DFT results

r²SCAN+U gives a neutral Mn vacancy in Ag2NiMnO4 (P2/m) (Mn-rich) an E_form of 7.8 eV.

r²SCAN predicts that Ag₅Mg (P-62m) has an E_form of -0.1 eV per atom.

r²SCAN predicts that Al₄RhDy₂Si₂ (I4/mmm) (remark: 4f moments left out) has a net magnetic moment μ of 0.0 Bohr magnetons per atom.

HSE06 with spin-orbit coupling where it matters, at 300 K predicts that SnCdCu₂Te₂S₂ (C2) (carriers: holes) has a density of states effective mass of holes calculated with the HSE06 hybrid functional of 0.80 m_0.

r²SCAN gives a neutral Ta vacancy in Ru₂TaSc (Fm-3m) a vacancy-induced change in total magnetic moment of 0.00 μ_B.

r²SCAN+rVV10 gives InMg₂AgSe₄ (Pmn2₁) an E_form of -1.0 eV per atom.

r²SCAN predicts that Sr2CuGeSi2 (Fmmm) has a shear modulus of elasticity of 51 GPa and a Young's modulus (Y) of 122 GPa.

r²SCAN gives a (111)-oriented surface of full-Heusler SnFeRh₂ (Fm-3m) a surface energy σ of 1.7 J/m^2.